We ran r²SCAN on Ag2TeI4 (I4/m) and found that its V/N is 37.3 A^3/atom.
When a neutral iridium-on-iron antisite defect (IrFe) in tetragonal Al₂Fe₂Ir₂MnTi (P4̄m2, no. 115) (32-atom cell, from the pure elements) is calculated with GGA-PBEsol, the energy of formation is -0.59 eV.
We ran PET-OMat-S (machine-learned potential) on the (010) surface of Ag2CdSiS3Te (Cm) (15.7 Å film) and found that its E_surf is 0.24 J/m^2.
When WAl4 (Cm) is calculated with DFT-LDA, the N(E) within ~0.4 eV of EF is 0.334 states/eV per atom.